[DFT-PBE] monoclinic rubidium dihydrogen orthophosphate [P21/c, No. 14]: minimum Rb–neighbor distance d_min = 3.002 angstrom